Relaxed structures from a DFT study of the gas-phase abstraction Rh(C2H4)2(acac) + Br → Rh(CH3C(O)CHC(CH2)O)(C2H4)2 + HBr; acac: acetylacetonate

They can include metastable forms and fragments. Learned potentials proposed many of the starting structures.

The reactants' complex (1 Br, 9 C, 15 H, 2 O and 1 Rh atoms, doublet), relaxed in ωB97X-D3(BJ):
28
pbc="F F F"
Rh -0.525 -0.476 -0.707
C -0.421 -2.547 -1.363
H -1.421 -2.944 -1.551
H 0.153 -3.037 -0.571
C 0.222 -1.759 -2.301
H 1.303 -1.613 -2.263
H -0.26 -1.487 -3.242
C -2.129 0.313 -1.95
H -1.961 0.02 -2.988
H -2.104 1.386 -1.751
C -2.673 -0.566 -1.031
H -2.978 -1.573 -1.326
H -3.086 -0.192 -0.089
C -0.647 2.721 2.14
H 0.026 3.034 2.949
H -0.727 3.535 1.402
H -1.654 2.536 2.541
C -0.156 1.489 1.424
O -0.998 0.984 0.61
C 1.135 1.005 1.689
H 1.732 1.561 2.411
C 1.713 -0.152 1.143
C 3.098 -0.563 1.577
H 3.779 -0.415 0.723
H 3.103 -1.634 1.824
H 3.462 0.021 2.432
O 1.18 -0.929 0.285
Br 0.834 1.284 -2.018
